Simulation summary

PBE+D3(BJ) predicts that a neutral Li-on-S antisite (site 3 of 3) in LiTi3S6 [P-3m1] (40-atom cell) has a mean outward shift of the defect site's first shell of neighbours of 0.186 Å and a largest shift of a host atom of 0.350 Å.

r2SCAN meta-GGA gives neutral V_{Cu} (7-fold site) in Cu3Se2 [Cm] (calculated in a cell of 30 atoms) a mean outward shift of the defect site's first shell of neighbours of -0.057 Å and a largest shift of a host atom of 0.082 Å.

DFT (PBEsol) gives neutral V_{As} (site 1 of 5) in Ga6PAs5 [P3m1] (calculated in a cell of 36 atoms) a mean outward shift of the defect site's first shell of neighbours of -0.320 Å and a largest shift of a host atom of 0.468 Å.

DFT (PBEsol) gives a neutral As vacancy (site 1 of 2) in CsAsSe2 [P21/c] (32-atom cell) a mean outward shift of the defect site's first shell of neighbours of -0.796 Å and a largest shift of a host atom of 2.233 Å.